DFT results

We ran HSE06 on a neutral S vacancy (VS) in BaZnOS (barium zinc oxysulfide) in Pca21 (relative to the pure elements, supercell of 32 atoms) (remark: doubtful: it includes the strain energy of another functional's geometry) and found that its ΔE_f is 3.73 eV.

When a neutral Te self-interstitial (Te_i) in SbTe2Ti2 in R-3m (relative to the pure elements, supercell of 35 atoms) is calculated with PET-OMAD-S (machine-learned potential) (remark: doubtful: it includes the strain energy of another functional's geometry), the ΔE_f is 1.64 eV.

When BeCd4Se5 (beryllium cadmium selenide) in I-4 is calculated with GLLB-SC, the theoretical bandgap energy is 1.99 eV.

When a neutral interstitial O atom (O_i) in ScGa4Al3N8 (scandium gallium aluminum nitride) in Cm (relative to the pure elements, supercell of 32 atoms) is calculated with LDA (remark: doubtful: it includes the strain energy of another functional's geometry), the ΔE_f is -0.26 eV.

We ran PBEsol on the (0001) facet of Sr3RhN3 (strontium rhodium nitride) in P63/m (7.9 Å thick film) and found that its WF is 2.94 eV.

We ran PBEsol on a neutral Pt-on-Ni antisite (PtNi) in Pt-Ni-Cu-Al compound Pt3NiCuAl3 in R3 (relative to the pure elements, supercell of 32 atoms) and found that its ΔE_f is -0.77 eV.

We ran MACE-MPA-0 (machine-learned potential) on a Sc substitutional on Gd (ScGd) (site 1 of 3) in B-gadolinia (sublattice concentration 1/12) and found that its energy of substitution is 0.34 eV.

When ZrTi3Si4O16 in C2 is calculated with MACE-MPA-0+D3(BJ) (machine-learned potential), the ΔE_f is -3.03 eV/atom.

When the (010) surface of FrZnI3 in Cmc21 (22.1 Å film) is calculated with HSE06, the theoretical bandgap energy is 4.10 eV.

We ran PBEsol on MoO2Rb2S2(001) in C2/c (12.7 Å thick film) and found that its EA is 3.39 eV.

When the (100) facet of Mg-Pt-In compound MgPtIn in I4mm (12.1 Å thick film) is calculated with PBEsol, the surface formation energy is 1.28 J/m².

When Ge8SiSn in R3m is calculated with r2SCAN, the a-axis lattice constant is 4.059 Å and the unit-cell parameter c is 49.82 Å.

When La substituting for Y in YAl6 in P4/nbm (1 in 4) is calculated with MACE-MPA-0 (machine-learned potential), the energy of substitution is -0.20 eV.

When the Sr-Mg-Pd-Ag compound SrMgPdAg in R3m is calculated with PBEsol, the N(E) within ~0.2 eV of E_F is 0.389 states/eV per atom, the Fermi-surface average of v_F is 7.178 10⁵ m/s, the G_H is 23.34 GPa, the Young's modulus (Voigt–Reuss–Hill average) is 59.46 GPa, the C11 is 93.22 GPa and the C12 is 37.62 GPa.

When the (001) facet of Ni-Au-Zn compound Ni6AuZn5 in P2/m (18.7 Å thick film) is calculated with BEEF-vdW (remark: doubtful: it includes the strain energy of another functional's geometry), the surface formation energy is 1.45 J/m².

When a neutral Au-on-Cu antisite in Pd2Au3Cu in C2/m (36-atom cell, from the pure elements) is calculated with SevenNet-0 (machine-learned potential), the ΔE_f is 0.22 eV.

We ran PBEsol on a thin film exposing the (010) face of Nb-Mo compound NbMo4 (approx. thickness: 9 Å, orientation: {110} (parent cubic basis)) and found that its WF is 4.59 eV.

When the (11-20) facet of Ba-Pd-Ag compound BaPdAg2 in R-3m (4.6 Å thick film) is calculated with r2SCAN, the mean nearest-neighbour distance is 2.845 Å, the film thickness measured between the outermost atomic centers is 3.112 Å and the shortest interatomic distance is 2.734 Å.

When a neutral P-on-Al antisite (PAl) (site 5 of 6) in Al3N2P in Cm (relative to the pure elements, supercell of 36 atoms) is calculated with PBEsol, the ΔE_f is 3.12 eV.

When a Bi substitutional on Te (BiTe) in a sheet of S3TaTeW (sublattice concentration 1/6) is calculated with HSE06 (remark: doubtful), the WF is 5.90 eV.

When Cl6GeNa2Pb in R3 is calculated with PBEsol, the B_0 is 19 GPa.

We ran r2SCAN on Ge2PSc6Te3(010) in C2/m (17.7 Å thick film) and found that its mean nearest-neighbour distance is 2.736 Å, its film thickness measured between the outermost atomic centers is 16.29 Å and its shortest interatomic distance is 2.562 Å.

We ran MACE-MPA-0 (machine-learned potential) on a Ga substitutional on Ge (GaGe) (site 4 of 4) in Gd2Ge2O7 (gadolinium pyrogermanate) in P1 (sublattice concentration 1/8) and found that its energy of substitution is 0.82 eV.

We ran r2SCAN on Ba2Cu2Sc2Se5Te in Amm2 and found that its V/N is 25.4 A^3/atom.